Formula, System, Theory, Remark, Result
otherwise hydrogen-covered silicon (110) surface, "reaction SiH3CH3(g) → SiH2CH3* + H* (dissociative adsorption) at two top atoms that surface each other across a trough (bare Si and bare Si), 1.25 nm² cell", RPBE//r2SCAN+rVV10, r2SCAN+rVV10 missed its lab check on barriers, "Ea (relative to the adsorbed state) 0.05 eV; ΔE‡ measured from the infinitely separated reactants 0.27 eV; energy barrier of the reverse step 2.06 eV; Ea,overall (largest energy increase from any state to a later one) 0.27 eV"
α-cristobalite SiO2(101) with 4.9 Si-CH3 per nm², "etch step (*O)3Si(CH3) + HCl(g) → (*O)3SiCl + CH4(g) (HCl replacing CH3), 1.63 nm² cell", HSE06-D3(BJ)//r2SCAN+rVV10 with a CCSD(T) cluster correction, r2SCAN+rVV10 missed its lab check on barriers, forward barrier from the adsorbed state 2.22 eV; transition-state energy minus the sum of the isolated reactant energies 1.93 eV; reverse barrier from the adsorbed products 3.10 eV; overall activation barrier including desorption (largest uphill energy difference from any state to a later one) 2.22 eV
(0001)-oriented β-Si3N4 covered by NH2 and NH species at respective areal densities of 6.0 and 6.0 per nm², "etch step (*N)2(*NH)Hf(NH2) + HF(g) + H2O(g) → (*N)2(*NH)HfF + H2O(g) + NH3(g) (HF replacing NH2, with H2O as the proton's relay; Hf in place of the reacting Si atom; the site also has a dative bond to *NH), 1.50 nm² cell", RPBE//r2SCAN+rVV10, r2SCAN+rVV10 missed its lab check on barriers; a barrierless path may exist; a higher saddle may lie on the way; the saddle covers only a later part of the step; the saddle may be that of another motion, barrier height above the first point on the reaction path 0.18 eV; transition-state energy minus the sum of the isolated reactant energies -1.42 eV; overall activation barrier including desorption (largest uphill energy difference from any state to a later one) 0.28 eV
Cl-covered Si(001)-2×1, "reaction GeH2(g) + Cl* → GeH2Cl* (insertion in a surface bond) at a surface Ge atom next to Si, 2.36 nm² cell", r2SCAN+rVV10, not checked against measurements; a barrierless path may exist, "Ea (relative to the adsorbed state) 0.07 eV; ΔE‡ measured from the infinitely separated reactants -0.53 eV; energy barrier of the reverse step 1.71 eV; Ea,overall (largest energy increase from any state to a later one) 0.07 eV"